1. Al substituting for Ru at the Σ3 (111)[1-10] symmetric tilt grain boundary in CsCl-type RuAl, 1.62 solute atoms per nm²: r2SCAN meta-GGA (remark: not checked against measurements) most-stable-site segregation energy, bulk RuAl same-site reference, negative when bound -0.53 eV